Q: What does DFT-r2SCAN give for NaBaPaO4 in Imma?
A: The distance to the next valence band is 0.00 eV.